Simulation summary

At the WC level, gupeiite (Fe₃Si) (under an applied pressure of 10 GPa) shows an average DOS within approximately ±0.2 eV of the Fermi level of 0.902 states/eV per atom, a mean Fermi velocity ⟨v_F⟩ of 1.901 10⁵ m/s, a spin polarisation near the Fermi level of 22.18 % and a maximum local spin moment of 2.434 μ_B. In the lab, Fe3Si (DO3, Fm-3m) at ambient pressure shows an ordered moment of 2.3 μB (for Fe, B site, neutron diffraction). At the TPSS level, rhombohedral Sn₂PbSi [R3m] (lattice fixed to that of Sn₂GeSi) shows an average DOS within approximately ±0.2 eV of the Fermi level of 0.142 states/eV per atom. According to PBEsol, CrFeB8 [P2/m] (+1.2% biaxial strain in the (001) plane) (remark: doubtful: the average over energy may be far from the value at the Fermi level itself, and can even change the other way) has an average DOS within approximately ±0.2 eV of the Fermi level of 0.196 states/eV per atom. According to LDA, Cu3Au-type VIr₃ has an average DOS within approximately ±0.2 eV of the Fermi level of 0.568 states/eV per atom and a mean Fermi velocity ⟨v_F⟩ of 4.721 10⁵ m/s. At the PBEsol level, an atomically thin sheet of VSe₂ (uniaxial strain of -1% parallel to the shortest primitive vector) (remark: not the ground state; doubtful) shows an average DOS within approximately ±0.2 eV of the Fermi level of 0.745 states/eV per atom, a spin polarisation near the Fermi level of -10.84 % and a maximum local spin moment of 0.226 μ_B. At the PBEsol level, monoclinic AlWMo₂ [P2/m] (+1.6% biaxial (100) strain at constant perpendicular cell length) shows an average DOS within approximately ±0.2 eV of the Fermi level of 0.703 states/eV per atom, a mean Fermi velocity ⟨v_F⟩ of 4.038 10⁵ m/s, an E_strain of 12.70 meV atom⁻¹ and a mean in-plane stress σ_∥ (positive = tensile) of 8.376 GPa. At the PBEsol level, monoclinic PtLi₃Sn₄ [P2/m] shows an average DOS within approximately ±0.2 eV of the Fermi level of 0.396 states/eV per atom. At the PBE level, tetragonal LiLaAg₂ [P4/mmm] (+0.8% axial strain in the [110] direction) shows an average DOS within approximately ±0.2 eV of the Fermi level of 0.688 states/eV per atom, a mean Fermi velocity ⟨v_F⟩ of 5.006 10⁵ m/s, an E_strain of 0.066 meV atom⁻¹ and a σ (uniaxial, tension positive) of 0.170 GPa. According to PBE, monoclinic CoNiGeSi [P2₁/m] (lattice fixed to that of PtNiGeSi) has an average DOS within approximately ±0.2 eV of the Fermi level of 0.435 states/eV per atom. According to PW91, monoclinic NiFe [C2/m] (-3% axial strain in the [010] direction) has an average DOS within approximately ±0.2 eV of the Fermi level of 1.008 states/eV per atom, a mean Fermi velocity ⟨v_F⟩ of 2.605 10⁵ m/s, a spin polarisation near the Fermi level of -56.54 % and a maximum local spin moment of 2.510 μ_B. In the lab, unstrained Fe0.5Ni0.5 (alloy, Fm-3m) shows an ordered moment of 2.6 μB (for Fe, neutron diffraction and magnetometry). According to PBEsol, trigonal ordered W₀.₅Mo₀.₅N [P3̄m1] (+3% axial strain in the [11̄00] direction) has an average DOS within approximately ±0.2 eV of the Fermi level of 0.445 states/eV per atom, a mean Fermi velocity ⟨v_F⟩ of 7.187 10⁵ m/s, an E_strain of 13.49 meV atom⁻¹ and a σ (uniaxial, tension positive) of 14.56 GPa. According to PBE, trigonal HfSi₂C₃ [P3m1] has an average DOS within approximately ±0.2 eV of the Fermi level of 0.273 states/eV per atom. According to PBE, Sr4In2PN [Amm2] (-1% uniaxial strain along [100]) (remark: doubtful: the average over energy may be far from the value at the Fermi level itself, and can even change the other way) has an average DOS within approximately ±0.2 eV of the Fermi level of 0.494 states/eV per atom. At the LDA level, tetragonal RuFe₂Ni [P4/mmm] (under an applied pressure of 10 GPa) shows an average DOS within approximately ±0.2 eV of the Fermi level of 1.270 states/eV per atom, a spin polarisation near the Fermi level of -6.46 % and a maximum local spin moment of 2.052 μ_B. According to PBE, hexagonal TiTaSi₂ [P6̄m2] (+2.4% strain along [001], no Poisson relaxation) has an average DOS within approximately ±0.2 eV of the Fermi level of 0.513 states/eV per atom and a mean Fermi velocity ⟨v_F⟩ of 5.689 10⁵ m/s. At the PBE level, W3Ti2Si4 [C2/m] (on the lattice of W3Zr2Si4) shows an average DOS within approximately ±0.2 eV of the Fermi level of 0.593 states/eV per atom.